Computed values

Formula & Symmetry & Case & Method & Mean density of states in a window of roughly ±0.4 eV centred on E_F [states/eV per atom] \\
\hline
Ag₂SbAsSe₄ & No. 74 & - & DFT (PBEsol) & 0.194 \\
Zr₄Ti₄CdAg₃ & No. 107 & lattice parameters set to Zr₄Ti₄CuAg₃ values & DFT (PBEsol) & 0.877 \\